DFT results

1. Si(111) fully capped with H on top Si sites, 7.8 nm⁻² of which have been exchanged for Br, one impact of a neutral 25 eV Ar atom, vertical incidence, aimed 0.1 Å from the highest Si, line passing 0.10 Å from an Br at z = +2.2 Å and 0.10 Å from an Si at z = 0 (z up from the top), slab 0 K, at the projectile's peak force: RPBE on r²SCAN geometries (remark: not checked against measurements; one trajectory, not a mean) potential energy with respect to the substrate at rest and the projectile at infinite separation 17.95 eV
2. tetragonal α-cristobalite SiO₂(101) with single silanols (4.9 per square nanometre) and 4.9 added HCl per square nanometre, one impact of a neutral 25 eV Ar atom, θi = 0°, b = 1.69 Å from H at +0.7 Å and 1.79 Å from O at 0 Å relative to the top, T_slab = 0 K, at max force on the projectile: RPBE on r²SCAN geometries (remark: not checked against measurements; one trajectory, not a mean) potential energy with respect to the substrate at rest and the projectile at infinite separation 14.83 eV